First-principles data

| formula | space group | theory | E_form [eV/atom] |
|---|---|---|---|
| Gd4 Ge6 Ru7 | Im-3m, cubic | PBE+U | -0.5 |